First-principles data

According to r2SCAN meta-GGA, rhombohedral Fe7Pt6 (R-3m) has a shear modulus of 61.1 GPa, an elastic modulus of 167 GPa, a Poisson ratio of 0.37, a D_calc of 14.7 g cm⁻³, a K of 210 GPa and an elastic anisotropy index Aᵁ of 0.97.
According to r2SCAN meta-GGA, orthorhombic Sc2VRu3 (Cmmm) has a shear modulus of 87.5 GPa, an elastic modulus of 227 GPa, a Poisson ratio of 0.30, a D_calc of 8.06 g cm⁻³, a K of 184 GPa and an elastic anisotropy index Aᵁ of 0.34.
According to r2SCAN meta-GGA, trigonal YTiSbO6 (P-31c) has a shear modulus of 75.1 GPa, an elastic modulus of 195 GPa, a Poisson ratio of 0.30, a D_calc of 5.23 g cm⁻³, a K of 155 GPa and an elastic anisotropy index Aᵁ of 0.58.
At the r²SCAN+rVV10 level, orthorhombic La5PtSb2 (Pbam) shows a shear modulus of 26.3 GPa, an elastic modulus of 68.1 GPa, a Poisson ratio of 0.29, a D_calc of 7.45 g cm⁻³, a K of 53.3 GPa and an elastic anisotropy index Aᵁ of 0.65.